| Compound | Space group | System | Method | Remark | Volume [Å³ per atom] |
|---|---|---|---|---|---|
| SnMg | R-3m, #166 | - | DFT (PBEsol) | - | 23.5 |
| ordered Al$_{0.75}$In$_{0.25}$ | I4/mmm, #139 | +2% biaxial strain in the (001) plane | DFT-LDA | doubtful: the k-mesh, or the interpolation on it, may be too coarse | 18.4 |